Simulation summary

With DFT-PBEsol, we obtain for Mg2PtCu (space group Fm-3m) an electron-phonon resistivity at 300 K of 6.2 μΩ cm.
With DFT (r2SCAN), we obtain for Rh5Cd (space group P4/mmm) (+1.2% uniaxial strain along [110]) a lattice parameter a of 2.749 Å, a unit cell dimension c of 11.60 Å, a mass density of 11.88 g/cm^3, a nearest-neighbor distance averaged over all atoms of 2.666 Å, a shortest center-to-vertex distance in the Rh coordination polyhedron of 2.638 Å and a first-shell Rh bond distance (max.) of 2.886 Å.
Calculations on Cu2AgFrTe2 (space group C2/m) with DFT (r2SCAN) yield a mh* (harmonic average over directions) of 0.525 m_e and a maximum phonon frequency at Γ (simulation cell) of 279.5 cm⁻¹.
With rigid-ion Morse (force field), we obtain for Sr2GeO4 (space group P21/m) (at 4 GPa) a mean atomic volume of 15.4 A^3/atom.
Calculations on SrSnHgO2I2 (space group Cm) with DFT-PBEsol (remark: without LO-TO splitting) yield a top zone-centre optical mode of 504 cm⁻¹.
Calculations on ordered Mg0.8Zn0.2S0.4Te0.4Se0.2 (space group Cm) with hybrid DFT (HSE06) (remark: doubtful: it includes the strain energy of another functional's geometry) yield an alloy formation enthalpy from the Imm2 parent compounds Mg4ZnS2Se3 and Mg4ZnS2Te3 of -0.570 meV/atom.
Calculations on Al2InBP4 (space group R3m) with LAK (remark: doubtful: it includes the strain energy of another functional's geometry) yield an enthalpy of formation of -0.33 eV atom⁻¹.
Calculations on ordered Ga0.6Al0.4P0.2As0.8 (space group R3m) (-2.4% uniaxial strain along [11-20]) with GFN1-xTB (tight binding) yield a mean atomic volume of 22.5 A^3/atom.